{"compound": "Fm-3m Pt(111) on Fm-3m BaSe(100)", "method": "r2SCAN+rVV10", "closest atomic contact across the interface [Å]": 2.52, "interfacial dipole energy [eV]": 2.66}
{"compound": "R-3m Ti5Al2C3(0001) on Fm-3m SrS(100)", "method": "r2SCAN+rVV10", "closest atomic contact across the interface [Å]": 2.53, "interfacial dipole energy [eV]": 3.11}
{"compound": "LaZn (111) on top of GeSe (100)", "method": "r2SCAN+rVV10", "closest atomic contact across the interface [Å]": 2.59, "interfacial dipole energy [eV]": -0.432}
{"compound": "Re (101̄0) on top of Te₃SeO₈ (001)", "method": "r2SCAN+rVV10", "closest atomic contact across the interface [Å]": 1.71, "interfacial dipole energy [eV]": -1.14}
{"compound": "Fm-3m PrH2(111) on P-4m2 InGaAs2(112) [zincblende (110)]", "method": "r2SCAN+rVV10", "closest atomic contact across the interface [Å]": 1.78, "interfacial dipole energy [eV]": -1.49}
{"compound": "P42/mnm TaO2(100) on P-3m1 SnSe2(0001)", "method": "r2SCAN+rVV10", "closest atomic contact across the interface [Å]": 2.38, "interfacial dipole energy [eV]": -0.851}
{"compound": "Fe₃Si (111) on top of hexagonal Si₃N₄ (0001), coincidence cell 2", "method": "r2SCAN+rVV10", "closest atomic contact across the interface [Å]": 1.87, "interfacial dipole energy [eV]": -1.09}
{"compound": "Fm-3m NiSi2(111) on I41/amd Mo2N(101)", "method": "r2SCAN+rVV10", "closest atomic contact across the interface [Å]": 2.43, "work function of NiSi₂ minus that of Mo₂N [eV]": 1.05}
{"compound": "Lu (0001) on top of hexagonal MoS₂ (0001), coincidence cell 2", "method": "r2SCAN+rVV10", "closest atomic contact across the interface [Å]": 2.56, "interfacial dipole energy [eV]": -1.46}
{"compound": "GeS (001) on top of SiO₂ (110) (I4̄2d)", "method": "r2SCAN+rVV10", "closest atomic contact across the interface [Å]": 1.87}
{"compound": "HoAs (100) on top of As₂S₃ (010)", "method": "r2SCAN+rVV10", "closest atomic contact across the interface [Å]": 2.84, "interfacial dipole energy [eV]": -0.243}
{"compound": "MoSi₂ (110) on top of Ag₂ZnSnS₄ (001)", "method": "r2SCAN+rVV10", "closest atomic contact across the interface [Å]": 2.48, "interfacial dipole energy [eV]": -0.593}
{"compound": "NbB₂ (101̄1) on top of SiC (110) (F4̄3m)", "method": "r2SCAN+rVV10", "closest atomic contact across the interface [Å]": 2.12, "interfacial dipole energy [eV]": -1.07}
{"compound": "TiB₂ (0001) on top of Ba₄As₂O (001)", "method": "r2SCAN+rVV10", "closest atomic contact across the interface [Å]": 2.19, "interfacial dipole energy [eV]": 3.14}
{"compound": "Nb₅Se₄ (110) on top of GdTaO₄ (111̄)", "method": "r2SCAN+rVV10", "closest atomic contact across the interface [Å]": 2.14, "interfacial dipole energy [eV]": -0.0478}
{"compound": "Pmn21 WTe2(001) on F-43m BeSe(111)B, fit 4", "method": "r2SCAN+rVV10", "closest atomic contact across the interface [Å]": 2.53, "interfacial dipole energy [eV]": -1.13}
{"compound": "YPt₂ (111) on top of AlPO₄ (0001)", "method": "r2SCAN+rVV10", "closest atomic contact across the interface [Å]": 2.16, "interfacial dipole energy [eV]": -2.17}
{"compound": "Hf₂Ge (101) on top of GaSe (0001) (P6₃/mmc)", "method": "r2SCAN+rVV10", "closest atomic contact across the interface [Å]": 2.73, "interfacial dipole energy [eV]": -0.440}
{"compound": "W₂C (010) on top of zinc-blende BN (110)", "method": "r2SCAN+rVV10", "closest atomic contact across the interface [Å]": 1.73, "interfacial dipole energy [eV]": -0.681}
{"compound": "NiB (010) on top of B₆P (101̄1)", "method": "r2SCAN+rVV10", "closest atomic contact across the interface [Å]": 2.08, "interfacial dipole energy [eV]": -0.635}
{"compound": "Fm-3m TiN(100) on P42/mnm RuIn3(001)", "method": "r2SCAN+rVV10", "closest atomic contact across the interface [Å]": 2.24, "interfacial dipole energy [eV]": -1.12}
{"compound": "SiTe₂ (011̄1) on top of SrCaSi (101)", "method": "r2SCAN+rVV10", "closest atomic contact across the interface [Å]": 2.30, "interfacial dipole energy [eV]": 1.42}
{"compound": "Hf (0001) on top of SiGe (110)", "method": "r2SCAN+rVV10", "closest atomic contact across the interface [Å]": 2.54, "interfacial dipole energy [eV]": -0.144}
{"compound": "Au (100) on top of Th₃P₄ (100)", "method": "r2SCAN+rVV10", "closest atomic contact across the interface [Å]": 2.38, "interfacial dipole energy [eV]": 1.87}
{"compound": "Ni₃Ge (110) on top of CsPbF₃ (110)", "method": "r2SCAN+rVV10", "closest atomic contact across the interface [Å]": 1.90, "interfacial dipole energy [eV]": 1.45}
{"compound": "Co₂Al₉ (101) on top of Cu₂O (111)", "method": "r2SCAN+rVV10", "closest atomic contact across the interface [Å]": 1.78, "interfacial dipole energy [eV]": -0.471}
{"compound": "TaO₂ (100) on top of Ca₂SnO₄ (010)", "method": "r2SCAN+rVV10", "closest atomic contact across the interface [Å]": 1.93, "interfacial dipole energy [eV]": 2.73}
{"compound": "BaNbO₃ (110) on top of CuInSe₂ (110)", "method": "r2SCAN+rVV10", "closest atomic contact across the interface [Å]": 2.23, "interfacial dipole energy [eV]": -1.07}
{"compound": "Ir₃Si (101) on top of YScO₃ (110)", "method": "r2SCAN+rVV10", "closest atomic contact across the interface [Å]": 1.72, "interfacial dipole energy [eV]": 2.33}
{"compound": "TiSe (101̄0) on top of rhombohedral InSe (0001)", "method": "r2SCAN+rVV10", "closest atomic contact across the interface [Å]": 3.38, "interfacial dipole energy [eV]": -0.212}
{"compound": "Pt (110) on top of SrN₂O₆ (110), coincidence cell 2", "method": "r2SCAN+rVV10", "closest atomic contact across the interface [Å]": 2.11, "interfacial dipole energy [eV]": 0.468}
{"compound": "Mo₂GaC (0001) on top of Si (100)", "method": "r2SCAN+rVV10", "closest atomic contact across the interface [Å]": 2.48, "interfacial dipole energy [eV]": 0.116}